CaYSb (I4/mmm, No. 139); r2SCAN+rVV10; single-crystal elastic constant C11 88.0 GPa; single-crystal elastic constant C12 30.8 GPa; single-crystal elastic constant C13 25.9 GPa; single-crystal elastic constant C33 145 GPa; single-crystal elastic constant C44 31.8 GPa; single-crystal elastic constant C66 51.8 GPa
ThPa2Fe (Cmcm, No. 63); r²SCAN; average Bader volume of Th 25.3 Å³; average Bader volume of Pa 25.4 Å³; average Bader volume of Fe 16.1 Å³
Y2NiPd (P21/m); r²SCAN; V_zz at the Ni nucleus -4.63 ×10²¹ V/m²; asymmetry parameter of the electric field gradient at Ni 0.48; size of the Ni NMR quadrupolar coupling C_Q 18.1 MHz; highest pure quadrupole resonance frequency of nickel 9.40 MHz; V_zz at the Pd nucleus -5.06 ×10²¹ V/m²; asymmetry parameter of the electric field gradient at Pd 0.78
Li3TbY2Se6 (C2/m, No. 12); r²SCAN; electron DOS effective mass 1.2 m₀; conduction-band effective DOS at 300 K 3.2e+19 per cm³; spacing of the two lowest CBs 0.54 eV; m_h 0.77 m₀; valence-band density-of-states effective mass 2.1 m₀; effective valence band density of states (300 K) 7.5e+19 per cm³
ScMgAl2 (Cmcm, No. 63); r²SCAN; Sc 3d projected DOS at the Fermi level (states/eV per Sc atom) 0.61; Al 3p projected DOS at the Fermi level (states/eV per Al atom) 0.22
quadruple perovskite CeCu3Fe4O12; HSE; calculated band gap E_g 0.0 eV
LuGaO3 (P63cm, No. 185); r²SCAN; V_zz at the Ga nucleus -10.8 ×10²¹ V/m²; asymmetry parameter of the electric field gradient at Ga 0.04; size of the Ga NMR quadrupolar coupling C_Q 44.5 MHz; highest pure quadrupole resonance frequency of gallium 22.3 MHz
Sr5Ti2N6 (C2/c, No. 15); r²SCAN; bulk/shear modulus ratio 2.35; longitudinal sound velocity 5.15 km/s; shear wave velocity 2.68 km/s; mean acoustic wave velocity 3.00 km/s; Debye temperature θ_D 338 K; minimum lattice thermal conductivity κ_min 0.84 W m⁻¹ K⁻¹
HfPdAuGa (F-43m, No. 216); r²SCAN; L* 79; a* 1; b* value 19; C*_ab 19
CsRbAu2O2 (Amm2); r2SCAN+rVV10; electron effective mass along [100] 0.65 m₀; m_e* along b 0.71 m₀; c-axis electron effective mass 2.0 m₀
V5Sn (Cmmm, No. 65), 119Sn Mössbauer spectrum; r²SCAN; isomer shift at Sn nuclei (CaSnO3 or SnO2 standard) 1.47 mm/s; Mössbauer quadrupole splitting of tin -0.87 mm/s; V_zz at the Sn nucleus 9.55 ×10²¹ V/m²; asymmetry parameter of the electric field gradient at Sn 0.79
CsPmGeBr6 (P312, No. 149); r2SCAN+rVV10 shifted to the HSE06 gap; n_⊥c (λ = 589 nm) 1.97; refractive index at 589 nm for light polarized along c 1.92
Cu3Ni3Te8 (R-3m, No. 166); r²SCAN; V_zz at the Ni nucleus -2.06 ×10²¹ V/m²; asymmetry parameter of the electric field gradient at Ni 0.27; size of the Ni NMR quadrupolar coupling C_Q 8.05 MHz; highest pure quadrupole resonance frequency of nickel 4.07 MHz
La4ScTe5 (I4/mmm, No. 139); r2SCAN+rVV10; interband imaginary permittivity ε″ at 0.5 eV 55; interband imaginary permittivity ε″ at 0.75 eV 14; interband imaginary permittivity ε″ at 1 eV 6.8; interband imaginary permittivity ε″ at 1.25 eV 4.3; interband imaginary permittivity ε″ at 1.5 eV 3.5; interband imaginary permittivity ε″ at 2 eV 3.2
ScNi2Al5 (Immm); r²SCAN; unscreened Drude plasma energy 4.97 eV; smallest principal Drude plasma energy ħω_p 4.86 eV; energy of the lowest-lying plasmon 15.98 eV; plasmonic FOM (−Re ε/Im ε) at 633 nm 0.04; solar energy absorption of an opaque layer 39 %; fraction of daylight transmitted by a 10-nm-thick film 17 %
ordered FeGa0.25Al0.75 (Pmmm, No. 47); r²SCAN; logarithmic volume derivative of the magnetic moment 0.84; bulk modulus −V(∂P/∂V) 140 GPa
TiMoNi6 (Pmm2, No. 25); r²SCAN; mean imaginary dielectric constant ε₂ due to interband transitions at wavelengths of 800 to 2500 nm 44
Sc2CSe (P63/mmc, No. 194); r²SCAN; formation energy from the elements -1.4 eV/atom
SrCaMnO4 (I4mm, No. 107); HSE; calculated minimum vertical gap between the valence and conduction bands 2.45 eV
CaPd2GaGe (P4/nmm, No. 129); r²SCAN; formation energy from the elements -0.7 eV/atom
Ba8Ni6N7 (C2/c, No. 15); r²SCAN; electron DOS effective mass 3.6 m₀; conduction-band effective DOS at 300 K 1.7e+20 per cm³; gap to the next-higher conduction band in the same spin channel 0.00 eV; energy separation to the opposite-spin conduction band minimum 0.14 eV; m_h 2.1 m₀; valence-band density-of-states effective mass 4.0 m₀
AgInSnS4 (Imma, No. 74); r²SCAN; 4d-projected electron count per Ag site in the occupied bands 9.8; VBM-referenced center of mass of the occupied Ag 4d partial DOS -2.79 eV; 5s-projected electron count per In site in the occupied bands 0.9; VBM-referenced center of mass of the occupied In 5s partial DOS -6.04 eV; 5p-projected electron count per In site in the occupied bands 1.5; 5s-projected electron count per Sn site in the occupied bands 1.2
CsSnIBr2 (P4/mmm, No. 123); r2SCAN+rVV10 shifted to the HSE06 gap; n(0) 2.71; high-frequency dielectric constant 7.36; refractive index at 589 nm 2.73; zero-frequency electronic birefringence Δn(0) 0.561; birefringence Δn at 589 nm 0.135; absorption threshold for vertical transitions at α = 1 μm⁻¹ 0.60 eV
La3YSn2 (Ibam, No. 72); r²SCAN; 5s-projected electron count per Sn site in the occupied bands 1.4; centre of gravity of the occupied Sn 5s states with respect to the Fermi energy -7.10 eV; 5p-projected electron count per Sn site in the occupied bands 3.1; centre of gravity of the occupied Sn 5p states with respect to the Fermi energy -1.75 eV